First-principles data

r²SCAN run on NiSi₂ (Fm-3m, No. 225), Osᵢ migration finished: net Bader charge of the Os atom in the transition state = -1.62 e, Os magnetic moment at the saddle point = 0 μ_B, transition-state relaxation volume = 18.7 Å³, closest Os-Si contact in the saddle-point configuration = 2.25 Å, closest Os-Ni contact in the saddle-point configuration = 2.49 Å
r²SCAN run on Ni3Si (Pm-3m), Os migration by the vacancy mechanism, on Ni's site, paired with a vacancy of Ni finished: net Bader charge of the Os atom in the transition state = -0.92 e, Os magnetic moment at the saddle point = 0 μ_B, transition-state relaxation volume = 2.5 Å³, closest Os-Si contact in the saddle-point configuration = 2.30 Å, closest Os-Ni contact in the saddle-point configuration = 2.45 Å
r²SCAN run on Ta₅N₆ (P6₃/mcm, No. 193), point defect Os_N finished: net Bader charge of osmium = -0.76 e, Os site moment, m(Os) = 0 μ_B, relaxation volume = 8.8 Å³, d_min(Os-Ta) = 2.40 Å, d_min(Os-N) = 2.46 Å